DFT results

diamond cubic Si in Fd-3m, S on Si's site next to interstitial N, charge +1, Cs symmetry, local vibrational mode: the 2nd highest of 3 by r²SCAN -> proportion of the vibrational mode's kinetic energy localised on the nitrogen of the defect 0.61, kinetic energy fraction of the mode localized on a Si neighbor at 1.73 Å from the defect N 0.29, kinetic energy fraction of the mode localized on a Si neighbor at 1.71 Å from the defect N 0.05, kinetic energy fraction of the mode localized on a Si neighbor at 1.76 Å from the defect N 0.03, vibration angle of the defect's N atom from a ⟨111⟩ direction 26 °
monoclinic HfO₂ in P2₁/c, defect pair of substitutional N on the O site and substitutional N on the O site, charge +2, at a 3-fold site of O, C1 symmetry, local vibrational mode: the only one, mainly a stretch of N-N by r²SCAN (remark: the ground state's spin is unsure) -> fraction of the mode's kinetic energy on the other of the two defect N atoms 0.50, fractional contribution of one of the defect's two nitrogen atoms to the kinetic energy of the mode 0.50